Calculated properties

Within PET-MAD-S 1.6 (machine-learned potential), the silver mercury gallium sulfide AgHg$_2$GaS$_4$ (space group I$\bar{4}$2m) is found to have a frequency of the lowest Γ-point optical mode (negative values denote imaginary frequencies) of 23.75 1/cm. CaHfCl6 (space group R-3) was studied in DFT (LDA), where its ΔE$_f$ equals -2.40 eV atom⁻¹. As measured, ZrO2 (baddeleyite, P21/c) has a size of the birefringence of 0.07 (single crystal, at 589 nm). As measured, ZrO2 (phase not stated) has an electronic permittivity of 4.8 (from refractive index squared) and a refractive index of 2.05 (at 525 nm, approximate, for 500-550 nm). anatase-type ZrO$_2$ was studied in DFT-PBEsol, where its frequency of the lowest Γ-point optical mode (negative values denote imaginary frequencies) equals 128.2 1/cm, its mean electronic dielectric constant ε$_∞$ equals 4.476, its static refractive index n(0) averaged over directions equals 2.116 and its birefringence n$_∥$ − n$_⊥$ relative to the optic axis equals -0.048. Within rVV10, As2SeTe2 (space group R-3m) (on the lattice of Sc2SeTe2) is found to have a compression modulus of 35 GPa. Within LAK, the tantalum oxide Ta$_2$O$_5$ (space group C2/m) (-2.25% (010) biaxial strain, out-of-plane dimension fixed) is found to have a direction-averaged hole mass m$_h$ (harmonic mean) of 1.297 m_0. Within MS-B86bl, Hf2IrSi2 (space group P4/mbm) (+1.5% shear strain between [100] and [001]) is found to have a density of states within about 0.2 eV of the Fermi energy of 0.401 states/eV per atom. the Ti-Co-Cu-Al compound Ti$_4$CoCu$_8$Al$_3$ (space group P4/mmm) (under 8 GPa pressure) was studied in HLE17, where its density of states within about 0.4 eV of the Fermi energy equals 0.569 states/eV per atom, its spin polarization near the Fermi level equals 0.30 % and its highest spin magnetic moment among all atomic sites equals 1.617 μ_B. Within DFT-HSE06, the hafnium vanadium oxide Hf$_3$VO$_8$ (space group Pm) is found to have a computed bandgap energy of 2.54 eV. C4 Cl3 Co1 Ge1 O4 (space group R3) was studied in rVV10, where its Hill-averaged shear modulus G$_H$ equals 4.27 GPa, its isotropic Young's modulus in the Voigt–Reuss–Hill (VRH) scheme equals 11.33 GPa, its c$_{11}$ equals 17.81 GPa, its c$_{12}$ equals 10.34 GPa and its c$_{13}$ equals 3.41 GPa. Within HSEsol, TiZr3S4Se4 (space group P3m1) (-0.5% uniaxial strain along [1-100]) is found to have a computed E$_g$ (direct) of 0.910 eV. Within EAM (force field), the Fe-Pd-Pt-Ni compound Fe$_3$Pd$_3$Pt$_2$Ni$_2$ (space group Pm) is found to have a mean atomic volume of 12.8 A^3/atom. ordered MgAs$_{0.5}$Sb$_{1.5}$ (space group Cmc2$_1$) was studied in DFT-r2SCAN, where its mean atomic volume equals 32.5 A^3/atom. Within DFT-PBEsol, the titanium iron rhodium germanide TiFeRhGe (space group F$\bar{4}$3m) is found to have a magnetization M of 0.25 μB per atom. ordered Hg$_{0.8}$Zn$_{0.2}$S$_{0.8}$Se$_{0.2}$ (space group R3m) was studied in Stillinger-Weber (force field), where its frequency of the lowest Γ-point optical mode (negative values denote imaginary frequencies) equals 32.43 1/cm. In experiments on Y (P63/mmc), the band gap is 0 eV (α, a metal, no gap). Within DFT (LDA), hcp Y is found to have a computed bandgap energy of 0.00 eV. InSeS (space group C2/m) was studied in r2SCAN+D3(BJ), where its mass per unit volume equals 5.372 g cm⁻³, its mean NN distance equals 2.532 angstrom, its unit-cell edge length a equals 13.70 angstrom, its cell length b equals 3.844 angstrom, its cell parameter along the c axis equals 5.334 angstrom and its β angle of the conventional unit cell equals 96.40 deg. alpha-AgGaO$_2$ (space group R$\bar{3}$m) was studied in DFT-r2SCAN, where its Hill-averaged shear modulus G$_H$ equals 49.47 GPa, its isotropic Young's modulus in the Voigt–Reuss–Hill (VRH) scheme equals 134.6 GPa, its c$_{11}$ equals 260.5 GPa, its c$_{12}$ equals 93.92 GPa and its c$_{13}$ equals 80.35 GPa. Within MACE-MPA-0 (machine-learned potential), CuVAl (space group I4mm) (remark: without LO-TO splitting) is found to have a highest-frequency Γ mode without LO–TO splitting of 316 1/cm. Within DFT-HSE06, Br1 Cs1 F6 (space group R$\bar{3}$m) (uniaxial strain ε = -1.5% along [0001]) is found to have a computed bandgap energy of 5.24 eV. C5 N4 (space group R3c) ([1$\bar{1}$00], [11$\bar{2}$0] shear strain component = +2.25%) was studied in rev-vdW-DF2, where its computed bandgap energy equals 5.59 eV. the niobium molybdenum sulfide NbMoS$_4$ (space group R3m) (under 1.5 GPa pressure) was studied in rev-vdW-DF2 (remark: doubtful: the average over energy may be far from the value at the Fermi level itself, and can even change the other way), where its density of states within about 0.2 eV of the Fermi energy equals 0.442 states/eV per atom. As1 Ba2 Bi1 O6 (space group Fm$\bar{3}$m) was studied in DD-PBE0, where its computed bandgap energy equals 2.70 eV. Si5C2Sn3 (space group Cm) (+1% uniaxial strain along [010]) was studied in SevenNet-0 (machine-learned potential), where its mean atomic volume equals 20.3 A^3/atom. the Zr-Mn-Cd compound Zr$_2$MnCd (space group P4/mmm) (under 7.5 GPa pressure) was studied in DFT-r2SCAN, where its mean atomic volume equals 17.9 A^3/atom.